{"compound": "SrPt2ZnIn", "space_group": "No. 119", "system": "neutral platinum-site vacancy (V_Pt), vs. pure elements, 25 atoms/cell", "method": "DFT (PBEsol)", "defect formation energy [eV]": 1.51}